Computed values

- ordered In0.625Ga0.375 (Fmmm): r2SCAN+D3(BJ) volume 23 Å³ per atom
- (11-20)-oriented HfAuZn4 surface (P6/mmm), 8.6 Å thick film: r²SCAN work function 4.3 eV
- KCuTe (P63/mmc), Zn substituting for Cu, 1 in 8: HSE06 calculated widest gap near the Fermi level 0.901 eV, calculated gap between filled and empty levels 0.000 eV
- Y4N3 (Pm-3m), O substituting for N, 1 in 24: r2SCAN+D3(BJ)-ATM (remark: doubtful) density of states within about 0.4 eV of the Fermi level 0.342 states/eV per atom
- HfV3N4 (Pm-3m): HSE06 (remark: doubtful: it includes the strain energy of another functional's geometry) formation energy -1.1 eV per atom
- GaAl7P8 (P-42m): HSE06 calculated widest gap near the Fermi level 2.287 eV, calculated gap between filled and empty levels 2.287 eV
- Zr3Ga3Al (C2/m): r2SCAN+D3(BJ)-ATM density of states within about 0.4 eV of the Fermi level 0.462 states/eV per atom
- Hf2SeTe3 (Pm), sheet, 2 layers: HSE06+D3(BJ) (remark: doubtful) calculated smallest direct gap 0.269 eV
- SrCuSb (P63/mmc), (11-20) surface, 6.7 Å film: PBEsol surface energy 0.9 J/m²
- (110)-oriented Y5CuGa4 surface (P4/mmm), 7.4 Å thick film: r²SCAN surface energy 1.1 J/m²
- Mn2Fe5Ni7 (P4/mmm): AM05 density of states within about 0.4 eV of the Fermi level 1.029 states/eV per atom, spin polarisation near the Fermi level 1.66 %, largest spin moment on one atom 2.572 μB
- Zn2Ga2Al3 (P-1), neutral gallium vacancy, pure-element reservoirs, 28-atom supercell: WC (remark: doubtful: it includes the strain energy of another functional's geometry) formation energy 0.3 eV
- TaPd5Al (P4/mmm), neutral palladium on the tantalum site, simulation box of 28 atoms: r²SCAN mean outward shift of the defect site's first shell of neighbours 0.021 Å, largest shift of a host atom 0.056 Å
- CaCuSn (P-62m): PBEsol lowest optical phonon at the zone centre (negative if imaginary) 89.83 cm⁻¹
- (110)-oriented Cs2TaF2Br4 surface (C2/m), 6.1 Å thick film: SevenNet-0 (machine-learned potential) surface energy 0.0 J/m²
- ordered Si0.5Sn0.5 (Pm), bismuth dopant on a tin site (site 3 of 6), sublattice concentration 1/12: vdW-DF2 (remark: doubtful) substitution energy 0.4 eV